Calculated properties

- LaPd2Zn4 (P4_2/mnm, No. 136): r²SCAN mean Bader basin volume (La) 21.5 Å³, mean Bader basin volume (Pd) 21.0 Å³, mean Bader basin volume (Zn) 14.6 Å³
- AlCrO6Sn (P4_2nm, No. 102): r²SCAN+U mean Bader basin volume (Al) 3.2 Å³, mean Bader basin volume (Cr) 6.4 Å³, mean Bader basin volume (Sn) 9.6 Å³, mean Bader basin volume (O) 11.9 Å³
- Ag2Cl6CsLa (C2/c, No. 15): r²SCAN+rVV10 mean Bader basin volume (Cs) 36.8 Å³, mean Bader basin volume (Ag) 24.6 Å³, mean Bader basin volume (La) 21.1 Å³, mean Bader basin volume (Cl) 32.3 Å³
- Al7V3 (C2/m, No. 12): r²SCAN mean Bader basin volume (V) 14.2 Å³, mean Bader basin volume (Al) 14.7 Å³
- MgCo5MnO12 (P1): r²SCAN+U+rVV10 mean Bader basin volume (Mg) 4.8 Å³, mean Bader basin volume (Co) 6.9 Å³, mean Bader basin volume (Mn) 6.6 Å³, mean Bader basin volume (O) 11.8 Å³
- O8SbTlV2 (Pnma, No. 62): r²SCAN mean Bader basin volume (Tl) 28.9 Å³, mean Bader basin volume (V) 7.5 Å³, mean Bader basin volume (Sb) 8.8 Å³, mean Bader basin volume (O) 15.7 Å³
- WAs2 (Cmc21): r²SCAN mean Bader basin volume (W) 15.3 Å³, mean Bader basin volume (As) 18.0 Å³
- Cu2SnTi (Pmmn, No. 59): r²SCAN mean Bader basin volume (Cu) 15.1 Å³, mean Bader basin volume (Ti) 11.4 Å³, mean Bader basin volume (Sn) 21.2 Å³
- Al3FeSc12 (Cmmm, No. 65): r²SCAN mean Bader basin volume (Sc) 15.8 Å³, mean Bader basin volume (Fe) 34.9 Å³, mean Bader basin volume (Al) 36.7 Å³
- Hg2IrNa2O6 (C2/m, No. 12): r²SCAN mean Bader basin volume (Na) 8.1 Å³, mean Bader basin volume (Hg) 23.6 Å³, mean Bader basin volume (Ir) 10.8 Å³, mean Bader basin volume (O) 15.1 Å³
- As2S2Se (R-3m, No. 166): r²SCAN+rVV10 mean Bader basin volume (As) 16.2 Å³, mean Bader basin volume (Se) 22.9 Å³, mean Bader basin volume (S) 25.6 Å³
- F3HTl (C2/c, No. 15): r²SCAN mean Bader basin volume (Tl) 21.9 Å³, mean Bader basin volume (H) 0.8 Å³, mean Bader basin volume (F) 14.4 Å³
- Au4Mg7Sr3 (C2/m, No. 12): r²SCAN mean Bader basin volume (Sr) 20.5 Å³, mean Bader basin volume (Mg) 12.0 Å³, mean Bader basin volume (Au) 49.4 Å³
- CaMg7Zn5 (Imm2, No. 44): r²SCAN mean Bader basin volume (Ca) 15.9 Å³, mean Bader basin volume (Mg) 9.5 Å³, mean Bader basin volume (Zn) 32.3 Å³
- ordered CsSn0.5Ge0.5Br3 (Fm-3m, No. 225): r²SCAN+rVV10 mean Bader basin volume (Cs) 41.3 Å³, mean Bader basin volume (Sn) 21.6 Å³, mean Bader basin volume (Ge) 16.8 Å³, mean Bader basin volume (Br) 39.2 Å³
- As2CrKO7 (P-1, No. 2): r²SCAN+U mean Bader basin volume (K) 20.5 Å³, mean Bader basin volume (Cr) 7.7 Å³, mean Bader basin volume (As) 7.8 Å³, mean Bader basin volume (O) 15.5 Å³
- C18H9Cl2F3N4O (P2_1, No. 4): r²SCAN+rVV10 mean Bader basin volume (C) 9.7 Å³, mean Bader basin volume (H) 5.8 Å³, mean Bader basin volume (O) 16.1 Å³, mean Bader basin volume (N) 15.6 Å³, mean Bader basin volume (Cl) 29.1 Å³, mean Bader basin volume (F) 14.9 Å³
- GaGe2Mg2Y (Pmc2_1, No. 26): r²SCAN mean Bader basin volume (Y) 16.6 Å³, mean Bader basin volume (Mg) 7.3 Å³, mean Bader basin volume (Ga) 21.8 Å³, mean Bader basin volume (Ge) 34.5 Å³
- AtCl4Fr (C2/c, No. 15): r²SCAN+rVV10 mean Bader basin volume (Fr) 41.5 Å³, mean Bader basin volume (At) 31.2 Å³, mean Bader basin volume (Cl) 33.2 Å³
- LaAg3Ga2 (C2/m): r²SCAN mean Bader basin volume (La) 24.0 Å³, mean Bader basin volume (Ag) 20.3 Å³, mean Bader basin volume (Ga) 19.6 Å³
- Sr2CuMnO3S (P4/nmm): r²SCAN mean Bader basin volume (Sr) 16.3 Å³, mean Bader basin volume (Cu) 12.4 Å³, mean Bader basin volume (Mn) 8.5 Å³, mean Bader basin volume (O) 13.6 Å³, mean Bader basin volume (S) 23.0 Å³
- LaO3Sb (P2_1/m, No. 11): r²SCAN+rVV10 mean Bader basin volume (La) 18.7 Å³, mean Bader basin volume (Sb) 18.0 Å³, mean Bader basin volume (O) 13.8 Å³
- AlGa6Zn (C2/m, No. 12): r²SCAN mean Bader basin volume (Zn) 15.9 Å³, mean Bader basin volume (Ga) 19.1 Å³, mean Bader basin volume (Al) 12.6 Å³
- Rh3SiY4 (Pmm2, No. 25): r²SCAN mean Bader basin volume (Y) 16.1 Å³, mean Bader basin volume (Rh) 27.6 Å³, mean Bader basin volume (Si) 25.2 Å³
- CaGa3Ir2 (Cmcm, No. 63): r²SCAN mean Bader basin volume (Ca) 14.3 Å³, mean Bader basin volume (Ir) 23.1 Å³, mean Bader basin volume (Ga) 15.6 Å³
- In9La2Mg (P4/mmm, No. 123): r²SCAN mean Bader basin volume (La) 24.1 Å³, mean Bader basin volume (Mg) 7.8 Å³, mean Bader basin volume (In) 28.6 Å³
- BaAg2GeTe4 (I222): r²SCAN+rVV10 mean Bader basin volume (Ag) 23.9 Å³, mean Bader basin volume (Ba) 28.6 Å³, mean Bader basin volume (Ge) 19.2 Å³, mean Bader basin volume (Te) 40.0 Å³
- Cu2SiZn (R-3m, No. 166): r²SCAN mean Bader basin volume (Cu) 12.0 Å³, mean Bader basin volume (Zn) 12.8 Å³, mean Bader basin volume (Si) 12.8 Å³
- C2H8Cl6CuNZr (P2_1/c, No. 14): r²SCAN+rVV10 mean Bader basin volume (N) 10.4 Å³, mean Bader basin volume (H) 5.5 Å³, mean Bader basin volume (Cu) 13.5 Å³, mean Bader basin volume (Zr) 11.7 Å³, mean Bader basin volume (C) 9.8 Å³, mean Bader basin volume (Cl) 29.9 Å³
- Sr2LaRuO6 (P21/c): r²SCAN mean Bader basin volume (Sr) 16.9 Å³, mean Bader basin volume (La) 17.9 Å³, mean Bader basin volume (Ru) 9.9 Å³, mean Bader basin volume (O) 14.2 Å³
- AlLa4Pd (P2_1/m, No. 11): r²SCAN mean Bader basin volume (La) 27.5 Å³, mean Bader basin volume (Pd) 33.0 Å³, mean Bader basin volume (Al) 33.9 Å³
- Ge9Pd25 (P-3, No. 147): r²SCAN mean Bader basin volume (Pd) 15.7 Å³, mean Bader basin volume (Ge) 12.7 Å³